Computed values

Q: What does harmonic transition-state theory on rev-vdW-DF2 give for H loss from adsorbed CH<sub>3</sub>CH<sub>2</sub>OH to give CH<sub>3</sub>CHOH* and H* on Rh(111) after preadsorption of 1.9 C5H5 per nm² (slab cell with a surface area of 1.57 nm²) (remark: this method missed its lab check on clean surfaces' barriers; any barrier to entering the layer is left out)?
A: The log10 of the unblocked reaction probability per gas-surface encounter at 300 °C (no blocking by the layer) is -2.5.

Q: What does harmonic transition-state theory on optB88-vdW//rev-vdW-DF2 give for the reaction MoHCp(CO)3* → MoCp(CO)3* + H* on Mo(110) precovered with 11.4 O per nm² (1.75 nm² cell) (remark: the same calculation in rev-vdW-DF2 missed its lab check on clean surfaces' barriers; the layer has a lower arrangement that the search missed; may be too fast, as any rise to the separated fragments isn't counted)?
A: The log10 of the unblocked reaction probability per gas-surface encounter at 300 °C (no blocking by the layer) is 0.0.